DFT results

crystal, symmetry, system, theory, result
Ba2MoS4, I4/mmm, -, PET-MAD-S 1.6 (machine-learned potential), volume 24.8 Å^3/atom
SnAg2BaTeS2Se, "P1, No. 1", -, r²SCAN, volume 28.5 Å^3/atom
Al2Ir2La, "P4/nmm, No. 129", "(100) slab, 6.4 Å film", r²SCAN+D3(BJ), surface energy σ 1.91 J/m^2
Al2CuNi3Hf2, "P3m1, No. 156", "(11-20) slab, 4.1 Å film", r²SCAN, E_vac − E_F 4.38 eV